Simulation summary

We ran r2SCAN+rVV10 on NF$_3$ adsorbed on the clean Ta(110) surface (molecular adsorbate, areal density 0.81 nm⁻²) (remark: at best metastable, as a reacted form is lower in r2SCAN+rVV10) and found that its adsorption-induced deformation energy of the surface is 0.07 eV, its adsorbate contribution to the deformation energy is 0.01 eV, its interaction term of the adsorption energy, with adsorbate and surface in their deformed geometries is -0.43 eV, its change in nonlocal dispersion energy on adsorption is -0.22 eV, its zero-point vibrational energy difference upon adsorption is -0.01 eV and its highest harmonic wavenumber of the adsorbate is 813 cm-1.

When an isolated Ir atom dissolved in borosilicate glass (B/Si = 4/15) (charge state 0, averaged over the lowest-energy site in each cell) is calculated with DD-PBE0 on r2SCAN geometries (remark: not checked against measurements; the glass is a bond-switching model), the solution energy with a gas-phase Ir atom as reference is -1.23 eV.

We ran r2SCAN on Y substituting for Ti in amorphous TiSi (average over sites) (remark: not checked against measurements; a learned potential made the glass; sites were chosen for an easy hop of the host's atom) and found that its binding energy with an adjacent titanium vacancy, positive when binding is favorable is 0.54 eV.

We ran DD-PBE0 on HSE06 geometries on Ga on Si's site next to interstitial Mn in diamond cubic Si (Fd-3m) (charge 0, spin 2, about Cs symmetry, nucleus: Ga with 4 Si at 2.34 to 2.47 Å and 1 Mn at 2.49 Å, part of the defect, 2.49 Å from the atom with the most spin) (remark: the isotropic part lacks core polarization) and found that its ⁶⁹Ga isotropic hyperfine coupling is -18.0 MHz and its Ga-69 dipolar hyperfine constant A$_{dip}$ (A∥ = A$_{iso}$ + 2A_dip) is -3.42 MHz.